Calculated properties

ordered Ba₀.₅Sr₀.₅RuGe (space group P4mm, no. 99) by r2SCAN meta-GGA -> absorptive part of the interband relative permittivity at 3 eV 9.3, absorptive part of the interband relative permittivity at 5 eV 8.0
Ga₅Ni₂Sc₅ (space group C2/m, no. 12) by r2SCAN meta-GGA -> mean atoms-in-molecules (AIM) basin volume for Sc 12.0 Å^3, mean atoms-in-molecules (AIM) basin volume for Ni 17.8 Å^3, mean atoms-in-molecules (AIM) basin volume for Ga 22.5 Å^3
OsTl₂Na₂O₆ (space group C2/m, no. 12) by r2SCAN meta-GGA -> hole effective mass at 3° from the c axis 0.072 m₀, hole mass along the b-axis 0.39 m₀, effective mass of holes at 3° to the bc-plane normal 0.62 m₀
In₃ZnY₂ (space group Pmm2, no. 25) by r2SCAN meta-GGA -> elastic modulus c11 87.1 GPa, elastic modulus c12 45.8 GPa, elastic modulus c13 43.1 GPa, elastic modulus c22 136 GPa, elastic modulus c23 45.3 GPa, elastic modulus c33 138 GPa
Au₂PtMg₃ (space group P4/mmm, no. 123) by r2SCAN meta-GGA -> V/N 16.8 Å³ per atom
Pt₂Pd₃Rh₂ (space group P1̄, no. 2) by r2SCAN meta-GGA -> J_s 0.51 T, DOS spin polarization at E_F -12 %
SnAl₂Ag₈ (space group C2/m, no. 12) by r2SCAN meta-GGA -> N(E_F) 0.26 per eV per atom
C₅H₉N₂NaO₆ (space group P1̄, no. 2) by r2SCAN+rVV10 shifted to the HSE06 gap -> n(589 nm) at 3° from the b axis 1.46, refractive index at 589 nm for light polarized at 30° to a 1.79, n(589 nm) at 24° from c 2.34